DFT results

When substitutional hydrogen on an oxygen site (H_O) in amorphous InGaZnO4 (H bound to Ga/In at 1.67/2.23 Å, q = +1, no O closer to H than the one at 2.58 Å) is calculated with DFT (r2SCAN) (remark: a learned potential made the glass; this method's wavenumbers just missed their lab check), the highest harmonic vibrational frequency of H is 1438 cm-1 and the Bader charge of the hydrogen atom is -0.48 e. When an O vacancy holding one H in amorphous Ga-Zn oxide (Ga:Zn = 1:2) (charge +1, with H bonded to Zn at 1.71 Å, Zn at 1.75 Å, and 2.94 Å from the nearest O) is calculated with DFT (r2SCAN) (remark: a learned potential made the glass; this method's wavenumbers just missed their lab check), the highest harmonic vibrational frequency of H is 1383 cm-1 and the Bader charge of the hydrogen atom is -0.45 e.